r²SCAN gives a (100)-oriented Ga₄AlSb₅ surface (space group I4̄) (9.7 Å thick layer) (remark: doubtful: it includes the strain energy of another functional's geometry) a surface energy per unit area of 0.79 J m-2.

EAM (force field) predicts that a (110)-oriented MgTiAuAg surface (space group F4̄3m) (4.6 Å thick layer) has a surface energy per unit area of 0.82 J m-2.

HSE gives a (101)-oriented Ti₃Sb surface (space group I4/mcm) (9.3 Å thick layer) (remark: doubtful: it includes the strain energy of another functional's geometry) a surface energy per unit area of 1.57 J m-2.

r2SCAN+SOC predicts that a (101̄0)-oriented YCuZn surface (space group P6̄2m) (12.2 Å thick layer) (remark: doubtful: it includes the strain energy of another functional's geometry) has a surface energy per unit area of 1.59 J m-2.